{"formula": "rhombohedral BiFeO3", "case": "-1.2% (0001) biaxial strain", "xc": "PBEsol", "lattice parameter along the a axis [Å]": 5.479, "lattice parameter c [Å]": 13.78, "calculated density [g/cm3]": 8.699, "mean nearest-neighbour distance [Å]": 2.004, "minimum first-shell coordination distance d_min of O [Å]": 1.927, "first-shell O bond distance (max.) [Å]": 2.416, "experiment": "unstrained BiFeO3 (rhombohedral R3c): density 8.33 g/cm³ (powder, X-ray density, XRD Rietveld); unstrained BiFeO3 (rhombohedral perovskite, R3c): a = 5.581, c = 13.876 Å (powder, calcined at 800 C, multiphase sample, XRD Rietveld)"}